formula & symmetry & system & theory & remark & result \\
\hline
CoPdSi4 & R-3m & neutral Pd vacancy, 24-atom cell & DFT (r2SCAN) & - & DOS within ~0.4 eV of E$_F$ 0.256 states/eV per atom \\
Rh$_7$W & No. 225 & neutral rhodium monovacancy (V$_{\mathrm{Rh}}$) (next to 12 Rh), cell size N$_{atoms}$ = 32 & DFT (PBEsol) & - & DOS within ~0.4 eV of E$_F$ 1.069 states/eV per atom \\
Ti$_3$Nb$_2$C$_5$ & No. 166 & germanium replacing carbon (Ge$_{\mathrm{C}}$) (site 2 of 3), substitution level 1/20 & DFT (r2SCAN) & - & DOS within ~0.4 eV of E$_F$ 0.301 states/eV per atom \\
Al$_3$Ga$_2$PdLi$_3$ & No. 189 & - & DFT (PBEsol) & - & DOS within ~0.4 eV of E$_F$ 0.291 states/eV per atom \\
ZnMg$_7$ & No. 187 & neutral zinc-on-magnesium antisite (Zn$_{\mathrm{Mg}}$) (site 1 of 3), cell size N$_{atoms}$ = 48 & hybrid DFT (HSE06) & doubtful & DOS within ~0.4 eV of E$_F$ 0.282 states/eV per atom \\
TaMo$_2$VS$_8$ & No. 25 & - & r²SCAN+rVV10 & - & DOS within ~0.4 eV of E$_F$ 0.470 states/eV per atom \\
Co$_7$Ge$_3$Si & No. 156 & antimony replacing germanium (Sb$_{\mathrm{Ge}}$) (8-fold site), 8.33% Sb doping & EV93 & - & DOS within ~0.4 eV of E$_F$ 1.084 states/eV per atom; spin polarisation in the vicinity of the Fermi level -35.79 %; net spin magnetic moment per cell 15.7 Bohr magnetons; highest spin moment of any atom 1.217 Bohr magnetons \\
Ga$_3$AgPt$_4$La$_2$ & No. 115 & - & optB88-vdW & - & DOS within ~0.4 eV of E$_F$ 0.538 states/eV per atom \\
ThSi2-type yttrium disilicide & - & - & BLYP & - & DOS within ~0.4 eV of E$_F$ 0.437 states/eV per atom \\
CuRuY & No. 12 & calcium replacing yttrium (Ca$_{\mathrm{Y}}$), substitution level 1/12 & DFT (r2SCAN) & - & DOS within ~0.4 eV of E$_F$ 0.599 states/eV per atom \\
palladium(II) bromide (PdBr$_2$) & No. 136 & - & rev-vdW-DF2 & - & DOS within ~0.4 eV of E$_F$ 0.513 states/eV per atom \\
hexagonal pentatitanium trisilicide & - & cobalt replacing silicon (Co$_{\mathrm{Si}}$), substitution level 1/12 & DFT (r2SCAN) & - & DOS within ~0.4 eV of E$_F$ 0.734 states/eV per atom \\
Mo$_3$NbSe$_6$Te$_2$ & No. 156 & neutral selenium monovacancy (V$_{\mathrm{Se}}$) (site 3 of 6), cell size N$_{atoms}$ = 36 & r²SCAN+rVV10 & - & DOS within ~0.4 eV of E$_F$ 0.312 states/eV per atom \\
Pt$_2$TaSe$_6$ & No. 164 & - & r²SCAN+D3(BJ) & - & DOS within ~0.4 eV of E$_F$ 0.236 states/eV per atom \\
PdNiSn4 & P21/c & - & DFT (PBEsol) & - & DOS within ~0.4 eV of E$_F$ 0.362 states/eV per atom \\
B2 cobalt aluminide & No. 221 & chromium replacing cobalt (Cr$_{\mathrm{Co}}$), substitution level 1/16 & DFT (PBEsol) & - & DOS within ~0.4 eV of E$_F$ 0.532 states/eV per atom; spin polarisation in the vicinity of the Fermi level -11.53 %; net spin magnetic moment per cell 2.517 Bohr magnetons; highest spin moment of any atom 2.311 Bohr magnetons \\
Hf3O & P6322 & - & BLYP & - & DOS within ~0.4 eV of E$_F$ 0.581 states/eV per atom \\
Nb$_4$Te$_5$S & No. 8 & - & SCAN+rVV10 & - & DOS within ~0.4 eV of E$_F$ 0.458 states/eV per atom \\
AuAg$_3$Y$_2$Mg$_2$ & No. 107 & - & r²SCAN+SOC & - & DOS within ~0.4 eV of E$_F$ 0.513 states/eV per atom; mixing enthalpy with respect to P4/mmm MgYAu$_2$ and P4/mmm MgYAg$_2$ -8.952 meV/atom \\
Ir3Si & I4/mcm & Cd substituting for Ir (12-fold site), 16.7% Cd & DFT (PBEsol) & - & DOS within ~0.4 eV of E$_F$ 0.472 states/eV per atom \\
HfIrRhNi & Pmmm & - & rMS-RPBEl & - & DOS within ~0.4 eV of E$_F$ 0.791 states/eV per atom \\
Sn$_3$In$_3$Au$_3$Pd & No. 156 & neutral gold monovacancy (V$_{\mathrm{Au}}$) (next to 1 Au, 1 In and 6 Sn), cell size N$_{atoms}$ = 30 & SCAN+rVV10 & - & DOS within ~0.4 eV of E$_F$ 0.337 states/eV per atom \\
CuCoO$_3$ & No. 148 & neutral cobalt monovacancy (V$_{\mathrm{Co}}$), cell size N$_{atoms}$ = 40 & MS-B86bl & - & DOS within ~0.4 eV of E$_F$ 0.399 states/eV per atom; spin polarisation in the vicinity of the Fermi level -27.35 %; net spin magnetic moment per cell 18.84 Bohr magnetons; highest spin moment of any atom 0.849 Bohr magnetons \\
Nb$_5$TaC$_6$ & No. 164 & phosphorus replacing carbon (P$_{\mathrm{C}}$) (site 3 of 3), substitution level 1/24 & hybrid DFT (HSE06) & - & DOS within ~0.4 eV of E$_F$ 0.270 states/eV per atom \\
Sc2PAs & P4/mmm & neutral Li interstitial, 32-atom cell & r²SCAN+SOC & - & DOS within ~0.4 eV of E$_F$ 0.142 states/eV per atom \\
Ge$_7$Si$_5$C$_2$ & No. 160 & neutral silicon monovacancy (V$_{\mathrm{Si}}$) (next to 4 Ge), cell size N$_{atoms}$ = 42 & GFN1-xTB (tight binding) & - & DOS within ~0.4 eV of E$_F$ 0.177 states/eV per atom \\
CoRu$_3$Sc$_4$ & No. 139 & - & HSE03 & - & DOS within ~0.4 eV of E$_F$ 0.508 states/eV per atom \\
Al$_2$WTi$_4$C$_3$ & No. 160 & neutral titanium monovacancy (V$_{\mathrm{Ti}}$) (site 1 of 4), cell size N$_{atoms}$ = 40 & v2-sregTM & - & DOS within ~0.4 eV of E$_F$ 0.359 states/eV per atom \\
NiCu$_4$Si$_2$S$_7$ & No. 1 & gallium replacing silicon (Ga$_{\mathrm{Si}}$), substitution level 1/4 & DFT (r2SCAN) & - & DOS within ~0.4 eV of E$_F$ 0.366 states/eV per atom; spin polarisation in the vicinity of the Fermi level -10.41 %; net spin magnetic moment per cell 3.72 Bohr magnetons; highest spin moment of any atom 1.147 Bohr magnetons \\
In$_2$Ag & No. 225 & neutral nitrogen interstitial (N$_{\mathrm{i}}$), cell size N$_{atoms}$ = 24 & DFT (LDA) & - & DOS within ~0.4 eV of E$_F$ 0.376 states/eV per atom \\
Mo$_6$NbTi & No. 38 & neutral molybdenum monovacancy (V$_{\mathrm{Mo}}$) (site 4 of 4), cell size N$_{atoms}$ = 32 & DFT (PBEsol) & - & DOS within ~0.4 eV of E$_F$ 0.717 states/eV per atom \\
Al$_3$InN$_2$P$_2$ & No. 156 & - & DFT (PBEsol) & - & DOS within ~0.4 eV of E$_F$ 0.116 states/eV per atom \\